r2SCAN predicts that Ra4TiO6 (Cmcm) has a shear modulus of 34 GPa and a Young's modulus of 89 GPa.
r2SCAN+rVV10 predicts that RbInTeSe (Ima2) has a shear modulus of 14 GPa and a Young's modulus of 34 GPa.
r2SCAN+U predicts that BaSnF4 (P4/nmm) has a shear modulus of 17 GPa and a Young's modulus of 42 GPa.
r2SCAN+rVV10 predicts that MgSiTe3 (P-1) has a shear modulus of 12 GPa and a Young's modulus of 33 GPa.
r2SCAN gives Ra2SnO4 (I4/mmm) a shear modulus of 47 GPa and a Young's modulus of 122 GPa.
r2SCAN+rVV10 predicts that Cs2HfI4Cl2 (C2/m) has a shear modulus of 7 GPa and a Young's modulus of 17 GPa.
r2SCAN predicts that NaPtRhO4 (Pnma) has a shear modulus of 75 GPa and a Young's modulus of 195 GPa.
PBEsol predicts that ordered RbIrPtGe0.5Si0.5As (C2) has a shear modulus of 35 GPa and a Young's modulus of 87 GPa.
r2SCAN gives RhPd3ZnIn3 (P4/nmm) a shear modulus of 37 GPa and a Young's modulus of 104 GPa.
r2SCAN+U gives Y6V5SiO24 (I-4m2) a shear modulus of 52 GPa and a Young's modulus of 138 GPa.
r2SCAN+rVV10 gives Sc3SbTe2 (Immm) a shear modulus of 38 GPa and a Young's modulus of 96 GPa.
r2SCAN predicts that Y2Hf2N3 (R-3m) has a shear modulus of 128 GPa and a Young's modulus of 310 GPa.